Formula	Case	Method	Remark	Result
H_i in a-In-Ga-O (In:Ga = 3:1)	simulation cell of 180 atoms, sample ID 4, Fermi level at the conduction band bottom, energies vs. ½H₂	HSE06 (relaxed in HSE06)	a learned potential made the glass; not checked against measurements; corrected for the glass's own relaxation	formation energy at the most stable site (charge +1) -1.19 eV
interstitial H in amorphous Ga2O3	180-atom sample no. 6, Fermi level at the conduction band minimum, against ½H2	HISS	a learned potential made the glass; not checked against measurements; includes a lasting rearrangement of the glass	formation energy at the most stable site (charge -1, as a hydroxyl beside two trapped electrons) -0.57 eV
interstitial hydrogen in amorphous indium tungsten zinc oxide (In:W:Zn = 3:1:2)	simulation cell of 155 atoms, sample ID 4, Fermi level at the conduction band bottom, energies vs. ½H₂	HISS	a learned potential made the glass; not checked against measurements; includes a lasting rearrangement of the glass	formation energy at the most stable site (charge -1, as a hydroxyl beside two trapped electrons) -0.71 eV
a-SnO₂ with interstitial H	simulation cell of 156 atoms, sample ID 2, Fermi level at the conduction band bottom, energies vs. ½H₂	DFT-r2SCAN	a learned potential made the glass; not checked against measurements; includes a lasting rearrangement of the glass	formation energy at the most stable site (charge -1, as a hydroxyl beside two trapped electrons) -0.59 eV